| compound | space group | method | remark | density [g/cm³] |
|---|---|---|---|---|
| orthorhombic Ti4Mn3Ga | Pmmm | DFT (r2SCAN) | - | 6.12 |
| Dy2CuGe6 | Amm2 | DFT (r2SCAN) | - | 7.89 |
| orthorhombic Ca2Ag3Au4 | Fmmm | DFT (r2SCAN) | - | 10.8 |
| monoclinic Ba3CuTa2O9 | C2/m | DFT (r2SCAN) | elastically unstable | 7.92 |
| monoclinic La2AlVO6 | P21/c | r2SCAN+U | - | 6.50 |
| tetragonal SrFeC | P4/nmm | r2SCAN+rVV10 | - | 4.75 |
| Th3P4-type Pa3As4 | - | DFT (r2SCAN) | - | 10.4 |
| monoclinic Ag3Fe(AsO4)2 | C2/m | r2SCAN+U | - | 6.08 |